Q: What does r2SCAN meta-GGA give for MoNi$_4$P [P4/nmm, no. 129] (remark: the magnetic order is undecided)?
A: The highest magnetic moment on any atom is 0.67 Bohr magnetons, the magnetic polarization J is 0.19 T, the absolute value of the spin polarization at E$_F$ is 58 % and the energy of the lowest non-ferromagnetic order relative to the ferromagnetic state is 1 meV per magnetic atom.